Calculated properties

Formula & Symmetry & System & Theory & Result & experimental value \\
\hline
Ga$_{2}$NAs & P$\bar{4}$m2, No. 115 & - & DFT (PBEsol) & a-axis length 3.595 angstrom; lattice constant c 5.077 angstrom; mass per unit volume 5.780 g/cm3; mean distance to the closest neighbouring atom 2.134 angstrom; shortest As nearest-neighbour distance 2.368 angstrom; largest As–ligand distance in the first coordination shell 2.368 angstrom & - \\
TaNbS$_{5}$ & I4mm, No. 107 & - & r2SCAN meta-GGA & a-axis length 6.479 angstrom; lattice constant c 11.37 angstrom; mass per unit volume 3.021 g/cm3; mean distance to the closest neighbouring atom 2.321 angstrom & - \\
magnesium germanium nitride (MgGeN$_{2}$) & R$\bar{3}$m, No. 166 & -2% (0001) biaxial strain & DFT (PBEsol) & a-axis length 2.905 angstrom; lattice constant c 14.99 angstrom; mass per unit volume 5.680 g/cm3; mean distance to the closest neighbouring atom 2.055 angstrom; shortest N nearest-neighbour distance 2.015 angstrom; largest N–ligand distance in the first coordination shell 2.173 angstrom & unstrained MgGeN2 (Pna21): density = 4.41 g/cm³ (X-ray density, X-ray powder diffraction) \\
ordered Cs$_{0.5}$Li$_{1.5}$S & P$\bar{3}$m1, No. 164 & -2% (0001) biaxial strain & r2SCAN meta-GGA & a-axis length 5.820 angstrom; mass per unit volume 1.869 g/cm3; mean distance to the closest neighbouring atom 2.491 angstrom; shortest S nearest-neighbour distance 2.223 angstrom; largest S–ligand distance in the first coordination shell 2.223 angstrom & - \\